Computed values

compound  symmetry  case  method  remark  principal ¹⁷O hyperfine value (smallest in size) [MHz]  principal ¹⁷O hyperfine value (middle in size) [MHz]  principal ¹⁷O hyperfine value (largest in size) [MHz]  core-polarization part of the isotropic ¹⁷O hyperfine coupling [MHz]
α-Al2O3  R-3c  interstitial Ru, charge -1, spin 1/2, about C1 symmetry, nucleus: O with 3 Al at 1.83 to 1.93 Å and 1 Ru at 2.25 Å, 2.25 Å from the atom with the most spin  HSE06 hybrid DFT  this charge is never the stable one  -45.1  -45.4  -85.2  9.87
HfO2 (hafnium oxide)  Pca21  Y_Hf defect, charge +1, spin 1, about C1 symmetry, nucleus: O with 3 Hf at 2.06 to 2.30 Å and 1 O at 2.32 Å, 2.81 Å from the atom with the most spin  HSE06 hybrid DFT  a lower, rearranged state exists; the defect's images may have set the spin's place; the electron may be partly the host's own  5.83  6.78  -81.1  25.1
monoclinic ZrO2  P21/c  La on Zr's site next to Ta on Zr's site, charge -1, spin 1/2, about C1 symmetry, nucleus: O with 1 Ta at 2.04 Å and 2 Zr at 2.10 to 2.15 Å, 2.04 Å from the atom with the most spin  HSE06 hybrid DFT  -  -1.94  5.77  7.81  0.34
wurtzite ZnO  -  (S_O + Li_Zn) complex, charge 0, spin 1/2, about Cs symmetry, nucleus: O with 1 Li at 1.88 Å and 3 Zn at 1.94 to 1.95 Å, 3.17 Å from the atom with the most spin  HSE06 hybrid DFT  this charge is never the stable one  -1.59  -1.61  -33.7  9.17